crystal	space group	system	theory	remark	specific surface energy [J m-2]
(101̄0) BaRh₂In surface	No. 166	film thickness 8.0 Å	r2SCAN+SOC	doubtful: it includes the strain energy of another functional's geometry	1.14
(110) Ca₂Ti₃O₈ surface	No. 12	film thickness 5.2 Å	DFT (PBEsol)	-	0.92